Simulation summary

orthorhombic ordered Ga0.5Al0.5As0.5Sb0.5 in Pmm2, neutral antisite As on the Ga sublattice (As_Ga), 32-atom host supercell, chemical potentials taken from the elemental phases / MACE-MPA-0 (machine-learned potential) / formation energy 1.29 eV